First-principles data

| formula | symmetry | case | method | remark | result |
|---|---|---|---|---|---|
| α-quartz silicon(IV) oxide | P3₂21 | Mg_Si, charge -2 | r2SCAN meta-GGA | such values missed their lab check; the frozen core may make Si's shifts 10 to 20% too large | ΔEB(Si 2p) relative to the perfect crystal (initial state, mean of 4 atoms 3.1 Å from the defect centre) -2.59 eV |
| diamond cubic Si | Fd-3m | Sb on Si's site next to interstitial O, charge +1 | r2SCAN meta-GGA | such values missed their lab check; one k-point can split like atoms by about 0.3 eV; the frozen core may make Si's shifts 10 to 20% too large | initial-state chemical shift of the silicon 2p binding energy for one atom 1.4 Å from the centre of the defect, referenced to the perfect lattice 0.91 eV; initial-state chemical shift of the silicon 2p binding energy for one atom 2.8 Å from the centre of the defect, referenced to the perfect lattice 0.56 eV; mean Si 2p BE shift vs. defect-free bulk in the initial-state approximation (2 atoms 3.2 Å from the defect centre, lower-valued of 2 groups at this distance) 0.14 eV; mean Si 2p BE shift vs. defect-free bulk in the initial-state approximation (2 atoms 3.2 Å from the defect centre, higher-valued of 2 groups at this distance) 0.68 eV; ΔEB(Si 2p) relative to the perfect crystal (initial state, mean of 2 atoms 3.7 Å from the defect centre) 0.09 eV; initial-state Si 2p BE shift vs. pristine bulk (one atom at 3.8 Å from the defect center, lower-valued of 2 distinct environments there) 0.35 eV |
| 4H-carborundum | - | N_C-V_C associate, 4H polytype, charge +1, on the C site with 4 Si at 1.89 Å and the C site with 4 Si at 1.88 to 1.90 Å | r2SCAN meta-GGA | such values missed their lab check; the frozen core may make Si's shifts 10 to 20% too large | initial-state chemical shift of the silicon 2p binding energy, referenced to the perfect lattice, for the atom with the higher value of 2 distinct kinds lying 3.3 Å from the centre of the defect 0.91 eV |
| β-trisilicon tetranitride | - | Mg_Si-O_N associate, charge -1, on the N site with 3 Si at 1.73 Å | r2SCAN meta-GGA | such values missed their lab check | initial-state chemical shift of the silicon 2p binding energy for one atom 2.2 Å from the centre of the defect, referenced to the perfect lattice 0.17 eV; initial-state chemical shift of the silicon 2p binding energy for one atom 2.3 Å from the centre of the defect, referenced to the perfect lattice 0.14 eV; mean N 1s BE shift vs. defect-free bulk in the initial-state approximation (2 atoms 2.4 Å from the defect centre, lower-valued of 2 groups at this distance) -2.17 eV; initial-state chemical shift of the nitrogen 1s binding energy, referenced to the perfect lattice, for the atom with the higher value of 2 distinct kinds lying 2.4 Å from the centre of the defect -2.02 eV; initial-state chemical shift of the nitrogen 1s binding energy for one atom 2.7 Å from the centre of the defect, referenced to the perfect lattice -0.08 eV; ΔEB(N 1s) relative to the perfect crystal (initial state, mean of 2 atoms 3.0 Å from the defect centre) -0.36 eV |